Compound	Case	Method	Remark	Result
reduced-density amorphous InGaZnO4 (ρ = 5.24 g cm⁻³)	O atom (bonded to 2 In and 1 Ga at 1.85 to 2.13 Å) (the higher in coupling of 2 such), defect-free quenched configuration #8	r²SCAN with semicore states	such values missed their lab check; a learned potential made the glass	¹⁷O C_Q 4.90 MHz
amorphous InGaZnO_x (In/Ga/Zn molar ratio 2/1/2)	O atom (bonded to 1 Ga and 3 Zn; 3.09 Å from the defect) at an O vacancy holding one H (charge -1; as H on metal; the missing O was bonded to 2 In and 2 Zn; nearest metals Zn at 2.0 Å, In at 2.1 Å, In at 2.3 Å, Zn at 2.4 Å and Ga at 2.7 Å)	r2SCAN	such values missed their lab check; a learned potential made the glass; it may ionize in a larger cell; metals trap two of the electrons, and in HSE06 such forms are almost never as stable as charge +1	¹⁷O C_Q -1.65 MHz; EFG asymmetry parameter η 0.54